We ran r2SCAN on U3Cu2Sb3 (P63/mmc) and found that its states at Fermi level with spin-orbit coupling is 0.47 per eV per atom.
We ran r2SCAN+U on Sr2Ti2O5 (Cmmm) and found that its electrons per atom (filled shells, Ti 3d) is 2.2, its band centre from the Fermi level (filled shells, Ti 3d) is -4.59 eV, its electrons per atom (filled shells, O 2p) is 5.1 and its band centre from the Fermi level (filled shells, O 2p) is -5.32 eV.